Simulation summary

We ran rigid-ion Morse (force field) on Li$_{8}$SiGeO$_{8}$ (Amm2, No. 38) (+1.6% uniaxial strain parallel to [010]) and found that its volume is 9.6 Å³/atom.

When MgNi2O4 (Fd-3m) is calculated with DFT (PBEsol), the volume is 9.8 Å³/atom.

We ran vdW-DF-cx on PbZnSe$_{2}$ (P3m1, No. 156) and found that its volume is 29.3 Å³/atom.

When Pt$_{2}$CuZn (Fm-3m, No. 225) is calculated with PET-MAD-S 1.6 (machine-learned potential), the volume is 13.8 Å³/atom.